{"formula": "O adatom on Rh(111) precovered with 6.0 P atoms per nm²", "case": "surface cell area 1.01 nm²", "xc": "rev-vdW-DF2", "q_ads (Bader) [e]": -1.30, "ΔΦ_ads [eV]": 0.53, "highest harmonic vibrational frequency of the adsorbate [1/cm]": 967}
{"formula": "(10-10)-oriented LaCl3 surface", "case": "reaction La* + 3 Cl* + 3 HI(g) → La vacancy + LaI3(g) + 3 HCl(g) at a top La atom (originally bonded to 8 Cl), 1.96 nm² surface cell", "xc": "ωB97M-V//r2SCAN+rVV10", "remark": "r2SCAN+rVV10 missed its lab check on which materials etch", "overall reaction energy, normalized per atom removed [eV]": 5.56}
{"formula": "Ru at the Σ17 (410) symmetric tilt grain boundary about [001] in fcc Cu", "case": "substituted for Cu, areal solute concentration 3.79 atoms/nm²", "xc": "r2SCAN + Landauer transport", "remark": "this method missed its lab check on pure metals' clean boundaries; what a magnetic solute adds depends strongly on the functional; the functionals differ on the solute's moment; may not be converged", "ΔRA relative to the clean boundary [fΩ m²]": 0.314, "specific resistance [fΩ m²]": 0.443, "electron reflection coefficient R (mean) [%]": 33.4, "ballistic Landauer conductance per unit area [×10¹⁵ S/m²]": 0.7554}
{"formula": "zincblende ZnS", "sg": "F-43m", "case": "Zn monovacancy, μ_tot(q = 0) = 0 μB, μ_tot(q = -1) = 1 μB", "xc": "DD-r2SCAN", "remark": "one charge is never the lowest (negative U); from an extrapolated curve; such values missed their lab check", "E(q = 0, R_eq of q = -1) − E(q = 0, R_eq of q = 0) [eV]": 1.30}
{"formula": "(001)-oriented polar orthorhombic Hf0.5Zr0.5O2 (space group Pca2_1) between short-circuited (0001)-oriented ruthenium electrodes", "case": "ordered alloy, 8 cation layers thick, Ru (hcp) strained to the film's in-plane lattice, single-domain state, abrupt interfaces, polarization zero at cubic fluorite", "xc": "PBEsol with a finer k-mesh on r2SCAN+rVV10 geometries", "remark": "the same calculation in r2SCAN+rVV10 missed its lab check; the electrode is strained by up to 5.9%; includes any change in the interface's bonding", "change in electron Schottky barrier height on polarization reversal (P away from minus toward the electrode) [eV]": -0.45}
{"formula": "isolated slab with 6 metal-atom layers built from bulk ferroelectric Pca21 ZrO2 in the (111) orientation", "case": "polar axis c, with 1 × (OH⁻ added on the positive face and H⁺ added on the negative face), doped with 1 Al for Zr and 1 interstitial H per 46 Å² cell, dopants in the outermost cation layer at the polarization's positive face", "xc": "LDA on r2SCAN+rVV10 geometries", "remark": "the same calculation in r2SCAN+rVV10 missed its lab check", "dopant segregation energy referenced to the central layers of the film (negative values favour segregation) [eV per Al]": -1.239}
{"formula": "a shorted capacitor of wurtzite Al0.86B0.14N (0001) between Si-ended CoSi2(111) electrodes", "case": "8 cation planes thick, ordered alloy with zigzag chains of the rarer cation, fluorite-type CoSi2 strained to fit the film, abrupt single-domain model, at the interface that the polarization points toward", "xc": "r2SCAN+rVV10", "remark": "not checked against measurements; the electrode is strained by up to 7.1%; an electrode reconstructed", "distance between the film's outermost cation plane and the first electrode plane [Å]": 2.34, "buckling Δz of the first electrode plane [Å]": 0.10, "Q_Bader/A of the electrode's nearer half [e/nm²]": -4.98, "average Bader charge of the film's outermost N atoms [e]": -2.37, "z(outermost N) − z(outermost cations) in the film (z pointing outward) [Å]": -0.47}
{"formula": "(Ca, Zr) co-substituted perovskite SrTiO3 (4 Ca on Sr sites and 4 Zr on Ti sites per 8 formula units)", "case": "single stress-free SQS cell, P1, axes a_pc ≤ b_pc ≤ c_pc", "xc": "PBEsol on r2SCAN+rVV10 geometries", "remark": "this method missed its lab check", "ε_∞,aa": 5.28, "high-frequency dielectric constant along b": 5.21, "high-frequency relative permittivity parallel to the c axis": 5.20}
{"formula": "bare (0001)-oriented cobalt surface", "case": "surface Co atom (bonded to 9 Co, and to 2 C of the adsorbate; 0.3 Å above the adsorbate-free surface's top heavy atom) beside intact adsorbed CoCp(CO)2, adsorbed at an areal density of 1.19/nm²", "xc": "r2SCAN on r2SCAN+rVV10 geometries", "ground-state QTAIM charge of Co [e]": 0.20, "final-state Bader charge of Co, including the core-hole charge [e]": 0.09, "Co atomic spin moment (ground state) [μB]": 1.47, "local spin moment m_s(Co) with the core hole present [μB]": 0.24}
{"formula": "2H-WSe2", "sg": "P63/mmc", "case": "Mo on W's site next to interstitial H, 2H polytype, at the measured lattice, charge 0, C2v symmetry", "xc": "RPBE", "mean bond length d_H–W from the defect H to its 2 nearest W atoms (72-atom host supercell, 1×1×1 k-mesh) [Å]": 1.888}
{"formula": "bare MgO(100)", "case": "ordered monolayer of C6H6O (R-OH → RO* + H*, R = phenyl, H* on a surface anion)", "xc": "rev-vdW-DF2", "remark": "not checked against measurements; a small difference, which magnifies errors; at one density or more, protons moved, so the layer isn't quite the equation's product", "reaction energy ΔE_r per molecule inserted into the monolayer (from 3.25 to 3.79 molecules/nm², negative if downhill) [eV]": -0.9, "reaction energy ΔE_r per molecule inserted into the monolayer (from 3.79 to 4.55 molecules/nm², negative if downhill) [eV]": -0.5}
{"formula": "HfSiO4", "sg": "I41/amd", "case": "Ti on Hf's site next to a vacancy of O, charge -2, spin 1, about Cs symmetry, nucleus: Si with 3 O at 1.69 to 1.70 Å, 2.85 Å from the atom with the most spin", "xc": "DD-PBE0 on HSE06 geometries", "remark": "the isotropic part lacks core polarization", "²⁹Si isotropic hyperfine coupling constant [MHz]": 45.1, "anisotropic ²⁹Si hyperfine constant b (A∥ = a + 2b) [MHz]": 1.72}